Relaxed structures from a DFT study of SiH4 adsorbed on Ni/Si-terminated NiSi(111) precovered with 1.3 iPr-amd per nm²

They can include metastable forms and reference structures, such as a clean host or a free molecule. Learned potentials proposed many of the starting structures, and made any amorphous part.

A slab (C16H38N4Ni56Si65), relaxed in rev-vdW-DF2 with the first 68 atoms held:
179
Lattice="12.7812 0 0 -2.3901 12.0786 0 0 0 27.5" pbc="T T F"
Si 12.391 1.375 6
Si 5.402 4.395 6
Si 11.195 7.415 6
Si 4.207 10.434 6
Ni 7.761 0.351 6.214
Ni 0.773 3.371 6.214
Ni 6.566 6.391 6.214
Ni -0.422 9.41 6.214
Si 2.795 2.331 6.349
Si 8.588 5.351 6.349
Si 1.6 8.37 6.349
Si 7.393 11.39 6.349
Si 8.068 2.721 6.425
Si 1.08 5.741 6.425
Si 6.873 8.76 6.425
Si -0.115 11.78 6.425
Ni 10.09 1.681 6.56
Ni 3.102 4.701 6.56
Ni 8.895 7.721 6.56
Ni 1.907 10.74 6.56
Si 5.46 0.657 6.774
Si 11.253 3.677 6.774
Si 4.265 6.697 6.774
Si 10.058 9.716 6.774
Ni 4.741 2.824 7.511
Ni 10.534 5.844 7.511
Ni 3.546 8.863 7.511
Ni 9.339 11.883 7.511
Ni 1.213 1.257 7.78
Ni 7.007 4.277 7.78
Ni 0.018 7.296 7.78
Ni 5.811 10.316 7.78
Si 7.483 0.404 8.517
Si 0.494 3.424 8.517
Si 6.288 6.443 8.517
Si -0.701 9.463 8.517
Ni 8.646 2.4 8.731
Ni 1.658 5.42 8.731
Ni 7.451 8.439 8.731
Ni 0.463 11.459 8.731
Si 10.668 1.36 8.866
Si 3.16 1.75 8.942
Si 3.68 4.379 8.866
Si 8.953 4.77 8.942
Si 9.473 7.399 8.866
Si 1.965 7.789 8.942
Si 2.485 10.419 8.866
Si 7.758 10.809 8.942
Ni 5.182 0.71 9.077
Ni 10.975 3.73 9.077
Ni 3.987 6.749 9.077
Ni 9.78 9.769 9.077
Si 6.345 2.706 9.291
Si -0.643 5.725 9.291
Si 5.15 8.745 9.291
Si -1.838 11.765 9.291
Ni -0.167 1.853 10.028
Ni 5.627 4.873 10.028
Ni -1.362 7.892 10.028
Ni 4.432 10.912 10.028
Ni 9.087 0.286 10.296
Ni 2.099 3.305 10.296
Ni 7.892 6.325 10.296
Ni 0.903 9.345 10.296
Si 8.368 2.453 11.033
Si 1.38 5.472 11.033
Si 7.173 8.492 11.033
Si 0.185 11.512 11.033
Ni 9.515 4.458 11.239
Ni 2.54 7.458 11.212
Ni 8.322 10.479 11.216
Ni 3.701 1.444 11.265
Si 5.723 0.355 11.415
Si 11.549 3.4 11.41
Si 4.027 3.821 11.44
Si 4.582 6.43 11.4
Si 10.348 9.425 11.404
Si 11.005 0.786 11.472
Ni 6.023 2.725 11.529
Si 9.828 6.827 11.469
Si 2.824 9.833 11.501
Ni -2.157 11.791 11.529
Ni -0.931 5.766 11.59
Ni 4.859 8.791 11.575
Si 0.249 7.77 11.794
Si 6.037 10.786 11.795
Si 1.405 1.723 11.879
Si 7.213 4.733 11.857
Ni 7.688 0.883 12.517
Ni -0.483 9.959 12.528
Ni 0.696 3.937 12.62
Ni 6.511 6.956 12.606
Ni 9.921 2.346 12.849
Ni 2.969 5.39 12.829
Ni 8.754 8.415 12.843
Ni 1.742 11.415 12.873
Si 9.279 4.463 13.601
Si 2.228 7.461 13.58
Si 8.012 10.475 13.597
Ni 11.505 0.487 13.687
Si 3.437 1.424 13.652
Ni 4.529 3.505 13.662
Ni 10.323 6.554 13.707
Ni 3.32 9.551 13.725
Si 6.439 2.357 13.818
Si -1.693 11.475 13.825
Si 4.935 5.859 13.949
Si 5.252 8.43 13.943
Si 11.861 2.863 13.978
Si -0.537 5.42 13.97
Ni -0.129 7.693 13.991
Si 10.718 8.925 13.992
Ni 5.655 10.707 13.992
Si 3.711 11.919 14.019
Ni 6.958 4.705 14.146
Ni 1.122 1.74 14.181
Si 9.278 0.547 14.281
Si 2.335 3.703 14.281
Si 8.115 6.707 14.268
Si 1.095 9.613 14.292
H 2.361 5.985 15.66
H 8.217 8.898 15.738
H 7.47 2.653 15.888
H 0.002 0.213 16.119
N 2.09 4.008 16.053
N 7.352 4.676 16.13
N 7.865 6.921 16.057
N 1.105 1.922 16.187
H -0.088 11.603 16.541
C 2.318 5.384 16.584
C 8.082 8.274 16.639
H 4.492 5.209 16.668
C 1.596 2.975 16.803
C 7.437 3.336 16.761
C 7.668 5.779 16.778
H 5.94 8.653 16.764
H 2.478 11.707 16.799
C 0.551 0.751 16.911
H 5.295 3.005 16.854
H 9.602 3.438 16.942
H 0.181 5.662 16.93
H 10.216 7.932 16.939
H 3.267 9.424 17.218
C 3.667 5.609 17.276
C 6.852 8.853 17.346
C 1.141 5.953 17.384
H 3.826 6.694 17.387
H 1.194 7.053 17.353
C 9.376 8.429 17.447
H 6.961 9.947 17.412
C -0.745 11.872 17.384
H 8.868 1.936 17.545
C 6.17 2.938 17.52
C 8.745 3.029 17.502
H 9.618 9.502 17.518
H 11.596 1.865 17.613
Si 3.254 10.827 17.719
H -1.198 10.943 17.766
H 4.651 11.338 17.841
H 6.264 1.894 17.854
C 12.254 1.055 17.962
H 11.63 0.155 18.083
H 2.276 0.214 18.182
C 1.675 3.072 18.308
H 3.727 5.161 18.28
C 7.85 5.819 18.274
H 5.978 3.565 18.404
H 1.148 5.648 18.439
H 6.709 8.473 18.368
H 8.781 3.409 18.532
H 8.919 5.764 18.53
H 9.297 8.04 18.471
H 2.469 3.758 18.612
H 1.889 2.092 18.742
H 0.728 3.431 18.732
H 7.457 6.752 18.685
H 7.333 4.989 18.758
H -0.134 1.317 18.952
H 2.617 10.859 19.074

A slab (C16H38N4Ni56Si65), relaxed in rev-vdW-DF2 with the first 68 atoms held:
179
Lattice="12.7812 0 0 -2.3901 12.0786 0 0 0 27.5" pbc="T T F"
Si 12.391 1.375 6
Si 5.402 4.395 6
Si 11.195 7.415 6
Si 4.207 10.434 6
Ni 7.761 0.351 6.214
Ni 0.773 3.371 6.214
Ni 6.566 6.391 6.214
Ni -0.422 9.41 6.214
Si 2.795 2.331 6.349
Si 8.588 5.351 6.349
Si 1.6 8.37 6.349
Si 7.393 11.39 6.349
Si 8.068 2.721 6.425
Si 1.08 5.741 6.425
Si 6.873 8.76 6.425
Si -0.115 11.78 6.425
Ni 10.09 1.681 6.56
Ni 3.102 4.701 6.56
Ni 8.895 7.721 6.56
Ni 1.907 10.74 6.56
Si 5.46 0.657 6.774
Si 11.253 3.677 6.774
Si 4.265 6.697 6.774
Si 10.058 9.716 6.774
Ni 4.741 2.824 7.511
Ni 10.534 5.844 7.511
Ni 3.546 8.863 7.511
Ni 9.339 11.883 7.511
Ni 1.213 1.257 7.78
Ni 7.007 4.277 7.78
Ni 0.018 7.296 7.78
Ni 5.811 10.316 7.78
Si 7.483 0.404 8.517
Si 0.494 3.424 8.517
Si 6.288 6.443 8.517
Si -0.701 9.463 8.517
Ni 8.646 2.4 8.731
Ni 1.658 5.42 8.731
Ni 7.451 8.439 8.731
Ni 0.463 11.459 8.731
Si 10.668 1.36 8.866
Si 3.16 1.75 8.942
Si 3.68 4.379 8.866
Si 8.953 4.77 8.942
Si 9.473 7.399 8.866
Si 1.965 7.789 8.942
Si 2.485 10.419 8.866
Si 7.758 10.809 8.942
Ni 5.182 0.71 9.077
Ni 10.975 3.73 9.077
Ni 3.987 6.749 9.077
Ni 9.78 9.769 9.077
Si 6.345 2.706 9.291
Si -0.643 5.725 9.291
Si 5.15 8.745 9.291
Si -1.838 11.765 9.291
Ni -0.167 1.853 10.028
Ni 5.627 4.873 10.028
Ni -1.362 7.892 10.028
Ni 4.432 10.912 10.028
Ni 9.087 0.286 10.296
Ni 2.099 3.305 10.296
Ni 7.892 6.325 10.296
Ni 0.903 9.345 10.296
Si 8.368 2.453 11.033
Si 1.38 5.472 11.033
Si 7.173 8.492 11.033
Si 0.185 11.512 11.033
Ni 9.516 4.457 11.238
Ni 2.54 7.458 11.213
Ni 8.323 10.478 11.215
Ni 3.701 1.443 11.264
Si 5.723 0.355 11.415
Si 11.55 3.4 11.41
Si 4.027 3.82 11.439
Si 4.582 6.43 11.4
Si 10.349 9.425 11.404
Si 11.005 0.785 11.472
Ni 6.023 2.724 11.529
Si 9.829 6.826 11.469
Si 2.825 9.833 11.501
Ni -2.157 11.791 11.529
Ni -0.93 5.766 11.591
Ni 4.859 8.791 11.575
Si 0.249 7.77 11.794
Si 6.038 10.785 11.794
Si 1.406 1.723 11.879
Si 7.215 4.732 11.857
Ni 7.689 0.882 12.517
Ni -0.483 9.959 12.528
Ni 0.697 3.937 12.621
Ni 6.513 6.955 12.605
Ni 9.922 2.346 12.849
Ni 2.971 5.389 12.829
Ni 8.755 8.415 12.843
Ni 1.743 11.414 12.873
Si 9.283 4.463 13.598
Si 2.228 7.459 13.581
Si 8.014 10.475 13.597
Ni 11.506 0.488 13.688
Si 3.439 1.424 13.651
Ni 4.532 3.505 13.66
Ni 10.324 6.554 13.707
Ni 3.321 9.55 13.724
Si 6.438 2.355 13.819
Si -1.693 11.476 13.825
Si 4.939 5.858 13.949
Si 5.252 8.428 13.942
Si 11.862 2.863 13.979
Si -0.536 5.42 13.973
Ni -0.129 7.693 13.993
Si 10.718 8.925 13.993
Ni 5.656 10.706 13.991
Si 3.712 11.917 14.02
Ni 6.961 4.701 14.146
Ni 1.123 1.74 14.181
Si 9.279 0.546 14.28
Si 2.338 3.701 14.28
Si 8.116 6.707 14.266
Si 1.096 9.612 14.29
H 2.418 5.976 15.667
H 8.179 8.901 15.736
H 7.515 2.647 15.875
H -0.001 0.218 16.121
N 2.104 4.003 16.054
N 7.375 4.668 16.127
N 7.864 6.918 16.055
N 1.111 1.921 16.187
H -0.09 11.597 16.525
C 2.365 5.371 16.59
C 8.06 8.274 16.637
H 4.534 5.142 16.663
C 1.609 2.971 16.804
C 7.486 3.326 16.751
C 7.687 5.772 16.776
H 5.913 8.621 16.767
H 2.482 11.705 16.804
C 0.556 0.751 16.911
H 5.351 2.962 16.878
H 9.653 3.452 16.896
H 0.237 5.706 16.936
H 10.201 7.967 16.931
H 3.246 9.412 17.215
C 3.722 5.561 17.276
C 1.204 5.964 17.395
H 3.909 6.642 17.388
H 1.289 7.062 17.377
C 9.354 8.453 17.44
C 6.823 8.829 17.35
H 6.917 9.923 17.428
C -0.741 11.865 17.373
H 8.945 1.942 17.511
C 6.237 2.908 17.529
C 8.809 3.034 17.47
H 9.578 9.53 17.506
H 11.619 1.877 17.637
Si 3.241 10.813 17.725
H -1.195 10.937 17.755
H 6.353 1.864 17.86
H 4.642 11.309 17.861
C 12.27 1.055 17.971
H 11.635 0.161 18.086
H 2.287 0.203 18.168
C 1.691 3.065 18.308
H 3.777 5.11 18.278
C 7.889 5.81 18.269
H 6.052 3.529 18.418
H 1.201 5.646 18.446
H 6.687 8.435 18.369
H 8.858 3.414 18.5
H 8.962 5.774 18.51
H 9.285 8.068 18.466
H 2.487 3.747 18.613
H 1.901 2.083 18.741
H 0.745 3.427 18.735
H 7.485 6.734 18.689
H 7.394 4.969 18.758
H -0.11 1.3 18.963
H 2.593 10.841 19.074

A slab (C16H38N4Ni56Si65), relaxed in rev-vdW-DF2 with the first 68 atoms held:
179
Lattice="12.7812 0 0 -2.3901 12.0786 0 0 0 27.5" pbc="T T F"
Si 12.391 1.375 6
Si 5.402 4.395 6
Si 11.195 7.415 6
Si 4.207 10.434 6
Ni 7.761 0.351 6.214
Ni 0.773 3.371 6.214
Ni 6.566 6.391 6.214
Ni -0.422 9.41 6.214
Si 2.795 2.331 6.349
Si 8.588 5.351 6.349
Si 1.6 8.37 6.349
Si 7.393 11.39 6.349
Si 8.068 2.721 6.425
Si 1.08 5.741 6.425
Si 6.873 8.76 6.425
Si -0.115 11.78 6.425
Ni 10.09 1.681 6.56
Ni 3.102 4.701 6.56
Ni 8.895 7.721 6.56
Ni 1.907 10.74 6.56
Si 5.46 0.657 6.774
Si 11.253 3.677 6.774
Si 4.265 6.697 6.774
Si 10.058 9.716 6.774
Ni 4.741 2.824 7.511
Ni 10.534 5.844 7.511
Ni 3.546 8.863 7.511
Ni 9.339 11.883 7.511
Ni 1.213 1.257 7.78
Ni 7.007 4.277 7.78
Ni 0.018 7.296 7.78
Ni 5.811 10.316 7.78
Si 7.483 0.404 8.517
Si 0.494 3.424 8.517
Si 6.288 6.443 8.517
Si -0.701 9.463 8.517
Ni 8.646 2.4 8.731
Ni 1.658 5.42 8.731
Ni 7.451 8.439 8.731
Ni 0.463 11.459 8.731
Si 10.668 1.36 8.866
Si 3.16 1.75 8.942
Si 3.68 4.379 8.866
Si 8.953 4.77 8.942
Si 9.473 7.399 8.866
Si 1.965 7.789 8.942
Si 2.485 10.419 8.866
Si 7.758 10.809 8.942
Ni 5.182 0.71 9.077
Ni 10.975 3.73 9.077
Ni 3.987 6.749 9.077
Ni 9.78 9.769 9.077
Si 6.345 2.706 9.291
Si -0.643 5.725 9.291
Si 5.15 8.745 9.291
Si -1.838 11.765 9.291
Ni -0.167 1.853 10.028
Ni 5.627 4.873 10.028
Ni -1.362 7.892 10.028
Ni 4.432 10.912 10.028
Ni 9.087 0.286 10.296
Ni 2.099 3.305 10.296
Ni 7.892 6.325 10.296
Ni 0.903 9.345 10.296
Si 8.368 2.453 11.033
Si 1.38 5.472 11.033
Si 7.173 8.492 11.033
Si 0.185 11.512 11.033
Ni 3.731 1.452 11.209
Ni 9.534 4.441 11.225
Ni 2.53 7.466 11.194
Ni 8.328 10.505 11.282
Si 5.769 0.404 11.383
Si 11.038 0.771 11.432
Si 11.554 3.401 11.391
Si 4.567 6.42 11.395
Si 10.372 9.461 11.396
Si 4.042 3.818 11.453
Si 9.834 6.806 11.451
Ni 4.836 8.78 11.538
Si 2.826 9.852 11.454
Ni 6.062 2.762 11.594
Ni -0.905 5.785 11.61
Ni -2.101 11.81 11.592
Si 7.241 4.753 11.796
Si 0.225 7.808 11.839
Si 1.435 1.726 11.871
Si 6.015 10.784 11.868
Ni 0.7 3.93 12.547
Ni 6.509 6.928 12.527
Ni 7.693 0.916 12.603
Ni -0.502 10.022 12.682
Ni 9.963 2.324 12.812
Ni 2.964 5.427 12.786
Ni 8.708 8.329 12.814
Ni 1.753 11.45 12.791
Si 3.517 1.483 13.547
Si 9.202 4.385 13.591
Si 2.286 7.504 13.552
Si 8.037 10.44 13.646
Ni 11.515 0.448 13.68
Ni 4.52 3.566 13.694
Ni 10.311 6.478 13.684
Ni 3.36 9.579 13.664
Si 5.315 8.439 13.836
Si 11.976 2.72 13.933
Si 10.648 8.839 13.852
Si 3.687 11.954 13.941
Si 6.436 2.4 13.972
Ni 6.846 4.667 13.993
Si -0.622 5.209 14.004
Si 4.909 5.92 14.027
Ni -0.103 7.775 14.09
Ni 1.203 1.479 14.178
Si 2.274 3.722 14.164
Ni 5.715 10.786 14.165
Si 9.317 0.653 14.276
Si 8.097 6.569 14.287
Si 1.191 9.746 14.28
Si -1.961 11.245 14.333
H 1.929 4.134 15.562
H 9.739 2.832 15.692
H 0.007 7.896 15.71
Si 0.322 6.294 15.865
N 9.03 0.958 16.047
H 3.122 2.642 16.023
H 4.337 9.374 16.002
H 9.86 9.493 16.029
N 1.761 1.113 16.147
N 5.532 11.011 16.156
N -1.803 11.19 16.17
H 4.416 0.67 16.413
H 1.729 6.278 16.385
C 9.522 2.251 16.606
H 6.559 8.593 16.749
C 1.234 0.107 16.826
H 11.586 1.58 16.75
C 2.754 1.991 16.825
H 7.498 3.029 16.838
C 4.821 9.899 16.843
C 6.01 12.066 16.779
C 10.245 10.1 16.869
H 8.361 11.162 16.929
H -0.597 6.069 17.036
C 4.038 1.273 17.254
C 10.859 2.148 17.349
H 3.047 11.07 17.29
C 8.469 3.075 17.356
H 8.785 4.129 17.356
H -0.612 9.196 17.416
H 4.804 2.031 17.486
H 11.262 3.163 17.495
H 10.776 8.104 17.535
C 5.773 8.879 17.467
H 1.18 3.292 17.59
C 9 10.581 17.608
H 5.208 7.969 17.725
C -1.67 9.138 17.707
H 3 9.39 17.849
C 3.648 10.276 17.752
C 2.186 2.952 17.879
H 2.835 3.841 17.937
H 8.432 9.705 17.951
H 3.94 0.618 18.131
C 1.26 0.081 18.338
C 8.297 0.146 18.276
H 10.774 1.678 18.34
H 8.335 2.768 18.402
H 6.255 9.246 18.386
H 7.345 0.624 18.548
H 9.235 11.197 18.488
H 2.206 0.445 18.736
H 0.469 0.75 18.713
H 9.11 0.759 18.668
H -1.303 11.165 18.743
H -1.75 9.325 18.788
H 3.935 10.588 18.765
H 5.951 11.248 18.765
H 2.127 2.519 18.887

A slab (C16H38N4Ni56Si65), relaxed in rev-vdW-DF2 with the first 68 atoms held:
179
Lattice="12.7812 0 0 -2.3901 12.0786 0 0 0 27.5" pbc="T T F"
Si 12.391 1.375 6
Si 5.402 4.395 6
Si 11.195 7.415 6
Si 4.207 10.434 6
Ni 7.761 0.351 6.214
Ni 0.773 3.371 6.214
Ni 6.566 6.391 6.214
Ni -0.422 9.41 6.214
Si 2.795 2.331 6.349
Si 8.588 5.351 6.349
Si 1.6 8.37 6.349
Si 7.393 11.39 6.349
Si 8.068 2.721 6.425
Si 1.08 5.741 6.425
Si 6.873 8.76 6.425
Si -0.115 11.78 6.425
Ni 10.09 1.681 6.56
Ni 3.102 4.701 6.56
Ni 8.895 7.721 6.56
Ni 1.907 10.74 6.56
Si 5.46 0.657 6.774
Si 11.253 3.677 6.774
Si 4.265 6.697 6.774
Si 10.058 9.716 6.774
Ni 4.741 2.824 7.511
Ni 10.534 5.844 7.511
Ni 3.546 8.863 7.511
Ni 9.339 11.883 7.511
Ni 1.213 1.257 7.78
Ni 7.007 4.277 7.78
Ni 0.018 7.296 7.78
Ni 5.811 10.316 7.78
Si 7.483 0.404 8.517
Si 0.494 3.424 8.517
Si 6.288 6.443 8.517
Si -0.701 9.463 8.517
Ni 8.646 2.4 8.731
Ni 1.658 5.42 8.731
Ni 7.451 8.439 8.731
Ni 0.463 11.459 8.731
Si 10.668 1.36 8.866
Si 3.16 1.75 8.942
Si 3.68 4.379 8.866
Si 8.953 4.77 8.942
Si 9.473 7.399 8.866
Si 1.965 7.789 8.942
Si 2.485 10.419 8.866
Si 7.758 10.809 8.942
Ni 5.182 0.71 9.077
Ni 10.975 3.73 9.077
Ni 3.987 6.749 9.077
Ni 9.78 9.769 9.077
Si 6.345 2.706 9.291
Si -0.643 5.725 9.291
Si 5.15 8.745 9.291
Si -1.838 11.765 9.291
Ni -0.167 1.853 10.028
Ni 5.627 4.873 10.028
Ni -1.362 7.892 10.028
Ni 4.432 10.912 10.028
Ni 9.087 0.286 10.296
Ni 2.099 3.305 10.296
Ni 7.892 6.325 10.296
Ni 0.903 9.345 10.296
Si 8.368 2.453 11.033
Si 1.38 5.472 11.033
Si 7.173 8.492 11.033
Si 0.185 11.512 11.033
Ni 3.735 1.419 11.213
Ni 9.518 4.439 11.215
Ni 8.321 10.497 11.237
Ni 2.506 7.482 11.264
Si 5.777 0.391 11.4
Si 11.544 3.386 11.404
Si 4.528 6.394 11.415
Si 10.355 9.439 11.41
Si 2.832 9.86 11.44
Si 11.024 0.787 11.47
Si 4.019 3.794 11.501
Ni -0.962 5.752 11.529
Si 9.81 6.825 11.472
Ni 4.829 8.764 11.53
Ni 6.054 2.752 11.575
Ni -2.125 11.806 11.591
Si 1.444 1.731 11.795
Si 7.232 4.746 11.794
Si 0.21 7.762 11.879
Si 6.02 10.771 11.857
Ni 0.711 3.92 12.528
Ni 6.494 6.921 12.517
Ni 7.707 0.916 12.603
Ni -0.499 9.977 12.621
Ni 9.949 2.376 12.843
Ni 8.727 8.386 12.849
Ni 1.775 11.428 12.83
Ni 2.938 5.375 12.873
Si 3.422 1.42 13.582
Si 9.209 4.436 13.596
Si 8.087 10.503 13.598
Ni 11.518 0.515 13.709
Ni 4.515 3.511 13.724
Ni 10.311 6.528 13.687
Si 2.243 7.463 13.652
Ni 3.337 9.544 13.66
Si -0.498 5.437 13.825
Si 5.243 8.394 13.819
Si 6.446 2.389 13.94
Si 3.744 11.897 13.949
Ni 1.065 1.654 13.993
Si 11.912 2.886 13.994
Ni 6.85 4.666 13.991
Si 4.907 5.878 14.02
Si 10.667 8.903 13.978
Si -1.732 11.459 13.974
Ni 5.767 10.74 14.145
Ni -0.073 7.78 14.181
Si 9.309 0.67 14.265
Si 2.29 3.573 14.29
Si 8.083 6.585 14.28
Si 1.143 9.739 14.28
H 9.306 2.872 15.732
H 1.241 12.01 15.67
H 6.334 8.687 15.871
N 9.049 0.882 16.053
H -1.217 6.27 16.119
N 0.912 10.04 16.055
N 6.187 10.707 16.127
N -0.089 7.962 16.186
H 1.076 5.546 16.53
C 9.206 2.242 16.633
C 1.183 11.405 16.592
C 6.312 9.365 16.748
H 3.351 11.16 16.666
H 7.051 2.529 16.763
H 3.65 5.679 16.795
C 0.412 9.009 16.804
C 6.495 11.813 16.775
H 11.356 2.004 16.926
C -0.657 6.796 16.91
H 4.181 8.988 16.898
H 8.48 9.502 16.867
H -0.942 11.756 16.939
H 4.403 3.383 17.219
C 7.954 2.759 17.348
C 2.542 11.584 17.279
H 5.127 0.585 17.393
H 2.51 1.025 17.382
C 10.495 2.462 17.436
H 8.017 3.855 17.431
C 0.426 5.822 17.376
C 0.027 12.006 17.398
H 10.684 3.545 17.503
H 7.787 7.989 17.492
C 5.074 8.941 17.54
C 7.645 9.08 17.451
H 10.421 7.944 17.636
Si 4.402 4.786 17.722
H -0.038 4.899 17.758
H 5.804 5.277 17.861
H 5.201 7.899 17.872
C 11.059 7.111 17.969
H 10.412 6.226 18.079
H 1.066 6.233 18.172
C 0.493 9.103 18.309
H 2.593 11.132 18.281
C 6.714 11.851 18.265
H 7.827 2.357 18.364
H 4.894 9.563 18.429
H 0.021 11.686 18.449
H 10.438 2.073 18.462
H 7.705 9.461 18.48
H 7.791 11.831 18.492
H 1.294 9.778 18.615
H 8.693 0.69 18.693
H 0.695 8.119 18.741
H -0.45 9.472 18.734
H 6.238 11.003 18.759
H -1.32 7.348 18.962
H 3.751 4.824 19.069

A slab (C16H38N4Ni56Si65), relaxed in rev-vdW-DF2 with the first 68 atoms held:
179
Lattice="12.7812 0 0 -2.3901 12.0786 0 0 0 25" pbc="T T F"
Si 12.391 1.375 6
Si 5.402 4.395 6
Si 11.195 7.415 6
Si 4.207 10.434 6
Ni 7.761 0.351 6.214
Ni 0.773 3.371 6.214
Ni 6.566 6.391 6.214
Ni -0.422 9.41 6.214
Si 2.795 2.331 6.349
Si 8.588 5.351 6.349
Si 1.6 8.37 6.349
Si 7.393 11.39 6.349
Si 8.068 2.721 6.425
Si 1.08 5.741 6.425
Si 6.873 8.76 6.425
Si -0.115 11.78 6.425
Ni 10.09 1.681 6.56
Ni 3.102 4.701 6.56
Ni 8.895 7.721 6.56
Ni 1.907 10.74 6.56
Si 5.46 0.657 6.774
Si 11.253 3.677 6.774
Si 4.265 6.697 6.774
Si 10.058 9.716 6.774
Ni 4.741 2.824 7.511
Ni 10.534 5.844 7.511
Ni 3.546 8.863 7.511
Ni 9.339 11.883 7.511
Ni 1.213 1.257 7.78
Ni 7.007 4.277 7.78
Ni 0.018 7.296 7.78
Ni 5.811 10.316 7.78
Si 7.483 0.404 8.517
Si 0.494 3.424 8.517
Si 6.288 6.443 8.517
Si -0.701 9.463 8.517
Ni 8.646 2.4 8.731
Ni 1.658 5.42 8.731
Ni 7.451 8.439 8.731
Ni 0.463 11.459 8.731
Si 10.668 1.36 8.866
Si 3.16 1.75 8.942
Si 3.68 4.379 8.866
Si 8.953 4.77 8.942
Si 9.473 7.399 8.866
Si 1.965 7.789 8.942
Si 2.485 10.419 8.866
Si 7.758 10.809 8.942
Ni 5.182 0.71 9.077
Ni 10.975 3.73 9.077
Ni 3.987 6.749 9.077
Ni 9.78 9.769 9.077
Si 6.345 2.706 9.291
Si -0.643 5.725 9.291
Si 5.15 8.745 9.291
Si -1.838 11.765 9.291
Ni -0.167 1.853 10.028
Ni 5.627 4.873 10.028
Ni -1.362 7.892 10.028
Ni 4.432 10.912 10.028
Ni 9.087 0.286 10.296
Ni 2.099 3.305 10.296
Ni 7.892 6.325 10.296
Ni 0.903 9.345 10.296
Si 8.368 2.453 11.033
Si 1.38 5.472 11.033
Si 7.173 8.492 11.033
Si 0.185 11.512 11.033
Ni 3.709 1.436 11.243
Ni 9.51 4.469 11.229
Ni 2.539 7.454 11.217
Ni 8.319 10.482 11.229
Si 5.72 0.358 11.409
Si 11.52 3.393 11.421
Si 4.572 6.41 11.422
Si 9.84 6.817 11.446
Si 10.329 9.411 11.412
Si 10.988 0.803 11.487
Si 4.032 3.806 11.465
Si 2.829 9.825 11.498
Ni -2.171 11.784 11.524
Ni 6.045 2.739 11.595
Ni -0.926 5.749 11.556
Ni 4.86 8.777 11.579
Si 7.227 4.72 11.726
Si 0.248 7.758 11.786
Si 6.039 10.777 11.788
Si 1.412 1.703 11.856
Ni 7.676 0.867 12.51
Ni -0.495 9.937 12.516
Ni 0.7 3.908 12.597
Ni 6.501 6.927 12.609
Ni 2.948 5.37 12.838
Ni 8.749 8.359 12.846
Ni 9.904 2.387 12.914
Ni 1.737 11.394 12.869
Si 3.448 1.407 13.613
Ni 10.367 6.49 13.627
Si 2.218 7.438 13.595
Si 8.003 10.409 13.627
Ni 11.485 0.448 13.694
Ni 4.505 3.48 13.705
Ni 3.305 9.53 13.732
Si -1.764 11.392 13.811
Ni 6.818 4.553 13.878
Si -0.514 5.392 13.914
Si 5.225 8.389 13.939
Si 6.416 2.296 13.958
Si 11.905 2.809 13.956
Si 4.908 5.829 13.99
Ni -0.128 7.668 13.982
Si 10.701 8.854 13.996
Ni 5.642 10.662 13.983
Si 3.71 11.895 14.006
Si 9.276 4.337 14.124
Si 9.262 0.495 14.226
Ni 1.137 1.664 14.151
Si 8.165 6.468 14.152
Si 2.304 3.667 14.272
Si 1.078 9.595 14.283
H 7.496 8.412 15.7
H 2.443 5.865 15.754
H 9.88 2.491 15.895
H -0.825 11.706 15.918
N 9.256 4.427 16.025
N 8.257 6.539 15.983
N 1.496 1.655 16.137
N 2.02 3.898 16.06
C 2.251 5.246 16.648
H 0.139 5.779 16.647
C 7.765 7.812 16.589
C 9.66 3.179 16.731
C 8.821 5.522 16.67
H 5.735 7.086 16.744
H 12.148 0.113 16.831
C 1.525 0.32 16.783
C 1.803 2.759 16.784
H 9.765 8.663 16.759
H 7.607 2.479 16.859
H 11.756 3.722 16.894
H 3.681 0.378 17.036
H 4.367 4.88 17.025
H 6.043 0.244 17.106
H 3.527 9.879 17.223
C 1.015 5.868 17.306
C 8.817 8.652 17.319
C 6.459 7.633 17.363
H 8.448 9.688 17.373
C 8.51 2.507 17.489
C 10.97 3.269 17.518
C 3.509 5.369 17.514
H 1.199 6.944 17.455
C -2.164 12.044 17.506
H 3.745 6.437 17.63
H 6.036 8.624 17.579
H 0.511 10.972 17.62
H 5.663 11.025 17.551
C 0.409 12.068 17.568
H 8.797 1.468 17.713
H 11.292 2.247 17.769
H -2.138 10.982 17.795
Si 4.188 11.099 17.766
C 9.045 5.674 18.15
C 1.944 2.802 18.284
H 0.768 5.432 18.285
H 10.033 6.135 18.312
H 6.575 7.098 18.317
H 9.015 8.317 18.347
H 0.062 0.558 18.418
H 8.252 2.993 18.441
H 10.892 3.837 18.454
H 3.387 4.95 18.522
H 2.81 0.374 18.597
H 3.002 2.722 18.573
H 8.293 6.316 18.61
H 1.558 3.744 18.683
H 9.036 4.713 18.665
H 1.394 1.985 18.754
H 3.923 11.184 19.239
